PBE+D3(BJ) gives Al7P4As2Sb [P1] (on the lattice of Ga7P4As2Sb) (remark: doubtful) an effective mass of electrons of 0.33 m0.
LDA predicts that AlB3N4 [Pmm2] (at 0.5 GPa) (remark: doubtful) has an effective mass of electrons of 0.71 m0.
PBEsol predicts that a nanosheet of SnSe (+2% biaxial strain in its plane) (remark: doubtful) has an effective mass of electrons of 0.18 m0.
PBE+D3 predicts that Cu2InAlTe4 [I-4] has an effective mass of electrons of 0.05 m0.
optB88-vdW predicts that Hf3S4Se2 [P-3m1] (remark: doubtful: the gap is so narrow that the bands may be inverted) has an effective mass of electrons of 0.59 m0.
PBE+D3(BJ) gives PbSnBr6 [R3] an effective mass of electrons of 1.26 m0.
PBE+D3(BJ) gives Ca6Sb3Br2Cl [P31m] (remark: doubtful) an effective mass of electrons of 0.33 m0.
r²SCAN predicts that In5GaAl2N8 [Cm] (-1.2% biaxial strain in the (001) plane) has an effective mass of electrons of 0.13 m0.
rev-vdW-DF2 gives PbZrO3 [P4mm] (on the lattice of PbTiO3) an effective mass of electrons of 0.30 m0.
PBEsol gives Ga2Al2GeO8 [C2/m] (-0.5% uniaxial strain along [010]) an effective mass of electrons of 0.34 m0.
GFN1-xTB (tight binding) predicts that a nanosheet of W2S3Se (+3% uniaxial strain along a shortest lattice vector) has an effective mass of electrons of 0.39 m0.
PBE predicts that Sc5In3N8 [Pmm2] has an effective mass of electrons of 0.34 m0.
revTPSS predicts that Ga3AlN4 [Pm] (-1% biaxial strain in the (001) plane) has an effective mass of electrons of 0.19 m0.
PBEsol predicts that HfO2 [Pca21] has an effective mass of electrons of 1.82 m0.
LDA predicts that SnGe3SSe3 [Pm] (-1.5% uniaxial strain along [001]) has an effective mass of electrons of 0.41 m0.
LDA predicts that Ga5AlP5As [Cm] (remark: doubtful) has an effective mass of electrons of 0.24 m0.
PBEsol predicts that Ge3Si3N8 [Pm] (+1% biaxial strain in the (010) plane) has an effective mass of electrons of 0.37 m0.
PBEsol predicts that Ba5P4 [Pnma] (+0.8% uniaxial strain along [001]) (remark: doubtful) has an effective mass of electrons of 1.55 m0.
PBE+D3 predicts that Janus SnSSe has an effective mass of electrons of 0.36 m0.
GLLB-SC gives HfSn2GeO8 [Imm2] an effective mass of electrons of 0.31 m0.
PBE gives W3MoO12 [Pmm2] (+0.8% uniaxial strain along [010]) (remark: doubtful) an effective mass of electrons of 0.24 m0.
PBE+D3(BJ) predicts that Bi2Sc2Se3Te3 [Cm] (at 1.5 GPa) (remark: doubtful: the gap is so narrow that the bands may be inverted) has an effective mass of electrons of 0.27 m0.
PBE gives Cu3In2AlO6 [C2/m] (+1% biaxial strain in the (001) plane) an effective mass of electrons of 0.51 m0.
PBE+D3(BJ) predicts that Hf2ZrS6 [R-3] (+2.25% biaxial strain in the (0001) plane, other dimensions held) has an effective mass of electrons of 0.71 m0.